Within r2SCAN, ZrZnAl2 in P4_2/mmc is found to have a density of 5.23 g/cm³, an energy above competing phases of -18 meV/atom, a cohesive energy of 4.10 eV/atom and a states at Fermi level of 0.24 per eV per atom.
half-Heusler FeZrTe was studied in HSE06, where its calculated band gap equals 1.79 eV.
Within r2SCAN, KHgBO3 in P2_1/m is found to have a density of 5.36 g/cm³, an energy above competing phases of 73 meV/atom and a cohesive energy of 4.36 eV/atom.
As measured, Tl5Te3 (I4/mcm) has a density of 9.29 g/cm³ (Cr5B3 type, X-ray density, X-ray diffraction). Tl5Te3 in I4/mcm was studied in r2SCAN, where its density equals 8.87 g/cm³, its energy above competing phases equals -12 meV/atom, its cohesive energy equals 2.50 eV/atom and its states at Fermi level equals 0.32 per eV per atom.